crystal; symmetry; system; method; remark; highest zone-center phonon frequency [cm⁻¹]
TiTaGaC; P-3m1; -3% biaxial strain in the (0001) plane; PBEsol; without LO-TO splitting; 725
Sr2IrCu; R3m; -; r2SCAN; without LO-TO splitting; 223
NiAs-type MgSe; -; -; r2SCAN; without LO-TO splitting; 374
trigonal InGa₅As₆; P31m; -1.5% uniaxial strain parallel to [112̄0]; HSE06; without LO-TO splitting; 276